Calculated properties

Q: What does one-shot HSE06 on r2SCAN+rVV10 orbitals and geometries give for a free-standing ZrO2 slab (parent phase: monoclinic P21/c, orientation: (-111), cation layers: 6) (with 2 H2O taken up on each face, doped with 1 Ge for Zr per 44 Å² cell, dopants in the second cation layer) (remark: the same calculation in r2SCAN+rVV10 missed its lab check)?
A: The segregation energy of Ge from the film's middle, negative if favorable is -0.109 eV per Ge.